r2SCAN+rVV10 run on hydroxylated α-Al2O3(0001), with 15.3 bridging OH per nm², reaction O-H* + ZrCl4 → O-ZrCl3* + HCl (first ligand exchange), 1.37 nm² cell finished: Bader charge of the reacting H atom at the transition state = 0.44 e, Bader charge of the reacting Zr atom at the transition state = 2.54 e, Bader charge of the reacting Cl atom at the transition state = -0.49 e
r2SCAN+rVV10 run on dicobalt hexacarbonyl tert-butylacetylene adsorbed on bare Ru(0001), adsorbed without dissociation, 0.63/nm² (remark: partly dissociated, with a bond stretched by over 18%) finished: net Bader charge on the adsorbate = -2.38 e, work function change on adsorption = -0.03 eV
DFT (PBEsol) run on Sn-doped orthorhombic Pbcn Hf0.5Zr0.5O2 with 18.8% of cation sites doped, fully relaxed, single Hf13Zr13Sn6O64 SQS (remark: not checked against measurements) finished: shortest edge of the pseudocubic cell = 4.924 Å, middle edge of the pseudocubic cell = 5.199 Å, longest edge of the pseudocubic cell = 5.695 Å
transition-state theory on HSE06-D3(BJ)//r2SCAN+rVV10 run on hydroxylated monoclinic ZrO2(-111), with 4.5 bridging OH per nm², reaction O-H* + O-HfCl3* → (O)2HfCl2* + HCl (later ligand exchange; following O-H* + HfCl4 → O-HfCl3* + HCl; the grafted Hf is bonded to two O and one OH of the surface), 1.33 nm² cell (remark: r2SCAN+rVV10 missed its lab check on barriers; the products lie above the transition state; the saddle may be that of another motion) finished: log10 of the rate constant of crossing the barrier in s⁻¹ (100 °C) = -7.9, log10 of the rate constant of crossing the barrier in s⁻¹ (200 °C) = -3.3, log10 of the rate constant of crossing the barrier in s⁻¹ (300 °C) = -0.4, log10 of the rate constant of crossing the barrier in s⁻¹ (400 °C) = 1.7
LAK on r2SCAN geometries run on amorphous InGaZnO4 of low density (5.24 g/cm³), Zn atom (bonded to 4 O at 1.93 to 2.02 Å) (the higher in coupling of 2 such), defect-free, quenched sample 8 (remark: such values missed their lab check; a learned potential made the glass) finished: quadrupole coupling C_Q of ⁶⁷Zn = -17.1 MHz
ωB97M-V//r2SCAN+rVV10 run on MeCHO adsorbed on Si(100)-(2×1), with one OH and one H on each dimer, and every OH on the same side of the row, coverage 0.85 per nm², reacted: its O on 1 Si, 1 of its C on 1 Si, inserted into a surface bond, and in the surface 1 Si-Si bond opened (remark: not checked against measurements; other products may be lower) finished: reactive adsorption energy from the gas (negative if exothermic) = -1.89 eV
HSE06 on r2SCAN geometries run on amorphous In-Ga-Zn-O (In:Ga:Zn = 4:1:1), O atom (bonded to 4 In; 2.34 Å from the defect) at an O vacancy (charge +2; the missing O was bonded to 3 In and 1 Ga; nearest metals Ga at 1.6 Å, In at 2.1 Å, In at 2.5 Å, In at 2.8 Å and In at 3.3 Å) (remark: such values missed their lab check; a learned potential made the glass) finished: quadrupole coupling C_Q of ¹⁷O = 2.25 MHz
HSE06 ΔSCF on r2SCAN geometries run on amorphous In-Ga oxide (In:Ga = 2:1), Ga atom (neighbours O at 1.82, 1.83, 1.86 and 1.90 Å; nearest metal Ga at 3.12 Å), defect-free, quenched sample 1 (remark: not checked against measurements; a learned potential made the glass) finished: core-level Ga 2p binding-energy shift (relative to its element's mean in the defect-free film) = 0.25 eV
LDA on r2SCAN+rVV10 geometries run on a free-standing (101) film of 6 cation layers cut from rutile (P42/mnm) SnO2, with 1 HF taken up on each face per 27 Å² cell (remark: not checked against measurements) finished: surface energy (mean of both faces, relative to the crystal and free HF at 0 K) = 0.39 J/m², energy relative to the bulk rutile (P42/mnm) phase and free HF at 0 K = 108.9 meV per cation, energy change from the bare film (per HF taken up, negative if favorable) = -2.402 eV
r2SCAN meta-GGA run on IrAl intermetallic (Pm-3m, no. 221), free-standing 0.43 nm thick (111) film, 5 atomic layers thick, Al-terminated top and bottom, current in the [1-21] direction at 300 K (remark: not checked against measurements) finished: ballistic conductance per width = 4.19 G₀/nm, ballistic conductance per cross-sectional area = 0.752 ×10¹⁵ S/m², ratio to the bulk's ballistic conductance per area = 2.43, ratio to the bulk's conductivity (at the same constant relaxation time) = 1.59
r2SCAN meta-GGA run on magnesium oxide (Fm-3m, no. 225), tensile axis ∥ [111], all other σij = 0 finished: true tensile stress (at 15% tensile strain) = 48.1 GPa
DFT (PBEsol) run on rutile TiO2 with 2 Ti replaced by Y and 1 oxygen vacancy in a supercell of 8 formula units, Imm2 configuration, lowest in energy of those found, (001) film with biaxial strain η = 0%, axes in the ideal rutile setting, b ≥ a (remark: the same calculation in r2SCAN+rVV10 missed its lab check; r2SCAN+rVV10 missed a lab check of how strain shifts anatase's soft mode; undoped rutile TiO2 comes out much too soft) finished: soft-mode frequency along a = 244 cm-1, soft-mode frequency along b = 244 cm-1, soft-mode frequency along c = 120 cm-1, soft-mode share of the ionic permittivity along a = 0.32, soft-mode share of the ionic permittivity along b = 0.32, soft-mode share of the ionic permittivity along c = 0.27